At the r²SCAN level, ZrAl4C4 in P-3m1 shows a theoretical band gap of 0.00 eV.
According to HSE06, BaB2O3F2 in P31m, no. 157 has a theoretical band gap of 8.94 eV.
According to HSE06, KLiGa2H8 in R-3, no. 148 has a theoretical band gap of 6.14 eV.
According to r²SCAN, CsSrCuC4 in Cm has a theoretical band gap of 2.74 eV.